r²SCAN+rVV10 predicts that KS3 [#14] has a shortest S–S distance of 2.03 Å and a shortest K–S bond length of 3.10 Å.
r²SCAN+U predicts that Y3MnO6 [#36] has a net magnetization of 0.00 μB per atom.
r²SCAN+rVV10 predicts that InGaBi [#107] has an unscreened Drude plasma frequency ħω_p of 8.86 eV, a smallest principal value of unscreened ħω_p of 7.97 eV, a position of the lowest plasmon resonance of 12.23 eV, a plasmonic FOM (−Re ε/Im ε) at 633 nm of 0.91, a solar absorptance at zero transmittance of 17 % and a fraction of daylight transmitted by a 10-nm-thick film of 9 %.
r²SCAN+U gives NiV2O6·4H2O [#15] a formation energy per atom of -1.52 eV per atom.
r2SCAN gives Ba2Co2As2N [P-1] an elastic stiffness constant C11 of 112 GPa, an elastic stiffness constant C12 of 25.5 GPa, an elastic stiffness constant C13 of 37.2 GPa, an elastic stiffness constant C22 of 134 GPa, an elastic stiffness constant C23 of 31.0 GPa and an elastic stiffness constant C33 of 81.7 GPa.
r2SCAN gives Rb5ScO4 [#59] an average electron effective mass of 0.53 m_e.
r²SCAN shifted to the HSE06 gap predicts that SrRuO3 [#11] has a refractive index n (λ → ∞) of 2.30, an electronic part of the relative permittivity (εel) of 5.31, a real refractive index (589 nm) of 2.46, a double refraction at long wavelengths of 0.311, a 589 nm birefringence of 0.422 and a direct optical absorption onset E_onset at 1 μm⁻¹ of 2.67 eV.
r2SCAN gives cubic ReO3 a mean imaginary part of the interband dielectric function from 800 to 2500 nm of 1.0.
r2SCAN gives La2RhPt7P [#38] (remark: metallic, and in good metals electrons carry most of the heat) a bulk-to-shear modulus ratio of 2.73, a longitudinal wave velocity of 4.25 km/s, a sound velocity vT (shear mode) of 2.11 km/s, a mean sound velocity vm of 2.37 km/s, a Debye characteristic temperature of 267 K and a minimum lattice thermal conductivity of 0.68 W/mK.
r²SCAN+rVV10 shifted to the HSE06 gap gives SeS2 [P1] a computed excess of the optical onset over the energy gap of 0.63 eV, a direct optical absorption onset E_onset at 10 μm⁻¹ of 3.38 eV, a direct-transition absorption coefficient α(589 nm) of 0.00 per μm and a maximum theoretical PV efficiency for a 0.5-micrometer-thick absorber (direct absorption only) of 3.0 %.
r²SCAN+rVV10 predicts that Bi2MgS4 [#227] has a bismuth electric field gradient (Vzz) of -2.28 ×10²¹ V/m², an asymmetry parameter of the electric field gradient at Bi of 0.00, a magnitude of the Bi quadrupole coupling constant of 23.3 MHz, a highest Bi NQR frequency of 3.88 MHz, a magnesium electric field gradient (Vzz) of 0.00 ×10²¹ V/m² and a sulfur electric field gradient (Vzz) of 2.12 ×10²¹ V/m².
HSE06 gives CdFeCl4 [#82] a computed energy band gap of 3.39 eV.
r2SCAN predicts that Sr2TmBiO6 [#148] has an energy offset between the first and second valence bands of 0.03 eV.
r2SCAN gives MnRuRhZn [#216] a cell volume per atom of 13.3 Å³ per atom.
r2SCAN predicts that TaCo2Ni [#166] has a net magnetization of 0.24 μB per atom.
r2SCAN gives ScCoPdGa [#216] an ε2^inter(3 eV) of 9.5 and an ε2^inter(5 eV) of 10.
r²SCAN+rVV10 predicts that C15H13IN2OS [#2] has a cell volume per atom of 10.8 Å³ per atom.
r2SCAN gives UAu2In [#225] a U spin moment magnitude (with SOC) of 2.29 μ_B.
r²SCAN shifted to the HSE06 gap gives Sn(PO4)(OH) [#2] a refractive index at 589 nm for light polarized at 10° to a of 1.66, a refractive index at 589 nm at 41° to the c axis of 1.66 and a refractive index n at 24° from [010] (λ = 589 nm) of 1.69.
r2SCAN predicts that CuAuSb3 [P-6c2] has a copper electric field gradient (Vzz) of -0.59 ×10²¹ V/m², an asymmetry parameter of the electric field gradient at Cu of 0.00, a magnitude of the Cu quadrupole coupling constant of 3.13 MHz, a highest Cu NQR frequency of 1.57 MHz, an antimony electric field gradient (Vzz) of -11.3 ×10²¹ V/m² and an asymmetry parameter of the electric field gradient at Sb of 0.07.
r2SCAN gives Sc2Ni3 [#71] a mean Sc Bader volume of 11.2 Å3 and a mean Ni Bader volume of 17.4 Å3.
r2SCAN predicts that MnCo2PtN [#123] has a bare plasma frequency ωpl of 3.74 eV, a Fermi velocity vF (rms) of 3.46 ×10⁵ m/s, an electrical resistivity times electron MFP of 13.8 ×10⁻¹⁶ Ω m², a minimum plasma frequency of 3.41 eV, a maximum Drude plasma frequency of 4.32 eV and a resistivity × MFP along the best axis of 10.7 ×10⁻¹⁶ Ω m².
r²SCAN+rVV10 shifted to the HSE06 gap gives Al(OH)2Br·2H2O [#15] a refractive index n (λ → ∞) of 1.57, an electronic part of the relative permittivity (εel) of 2.46, a real refractive index (589 nm) of 1.58, a double refraction at long wavelengths of 0.048, a 589 nm birefringence of 0.050 and an Abbe coefficient of 52.
r²SCAN+rVV10 predicts that SbOF3 [#2] has a conduction-band mass along the layers of 0.62 m_e, an electron density-of-states effective mass of 0.71 m_e, an effective density of states at the conduction band edge at room temperature of 1.5e+19 per cm³, an energy offset of the second conduction band from the first of 1.86 eV, a hole mass of 12 m_e and an in-plane effective mass of holes of 19 m_e.
r2SCAN gives CrMnFe2 [#216] a mean Cr Bader volume of 11.7 Å3, a mean Mn Bader volume of 12.2 Å3 and a mean Fe Bader volume of 12.8 Å3.
r2SCAN predicts that La2Au2Al [#12] has a volume dependence of the magnetic moment, ∂ln m/∂ln V of 3.09 and a bulk modulus (K) of 70.2 GPa.
r2SCAN gives Zr2Rh3In2 [#166] a mean Zr Bader volume of 13.7 Å3, a mean Rh Bader volume of 21.0 Å3 and a mean In Bader volume of 20.7 Å3.
r2SCAN gives MnCo3Ga2 [Cmmm] a net magnetization of 0.00 μB per atom.
r²SCAN+rVV10 predicts that K3La2CeTe6 [#12] has a μ0M of 0.025 T.
r²SCAN+rVV10 predicts that Y4Se2S [R-3m] has an average QTAIM charge of Y of 1.23 e, an average QTAIM charge of Se of -1.58 e and an average QTAIM charge of S of -1.78 e.
r²SCAN+U gives Rb2KPuO5 [Immm] a mean Rb Bader volume of 25.9 Å3, a mean K Bader volume of 21.4 Å3, a mean Pu Bader volume of 12.9 Å3 and a mean O Bader volume of 16.6 Å3.
r2SCAN predicts that Ca3Cu3Si [#12] has a worst-axis resistivity scaling figure of merit ρ0 × λ of 40.9 ×10⁻¹⁶ Ω m².